[DFT-r2SCAN] ZrNb5C4 [C2/m, no. 12], He_i: binding energy for single-He insertion = -2.91 eV, volume occupied by a single inserted He atom = 4.3 Å3, He-induced change in net cell magnetic moment (one atom added) = 0.00 Bohr magnetons
[DFT-r2SCAN] V4Ge2C [Pbam], interstitial He: binding energy for single-He insertion = -3.14 eV, volume occupied by a single inserted He atom = 6.0 Å3, He-induced change in net cell magnetic moment (one atom added) = 0.00 Bohr magnetons
[DFT-r2SCAN] Pd8Cu2In [C2/m, no. 12], He_i: binding energy for single-He insertion = -3.24 eV, volume occupied by a single inserted He atom = 9.4 Å3, He-induced change in net cell magnetic moment (one atom added) = 0.00 Bohr magnetons
[DFT-r2SCAN] Hf8C2O [C2/m, no. 12], He_i: binding energy for single-He insertion = -2.59 eV, volume occupied by a single inserted He atom = 4.5 Å3, He-induced change in net cell magnetic moment (one atom added) = 0.00 Bohr magnetons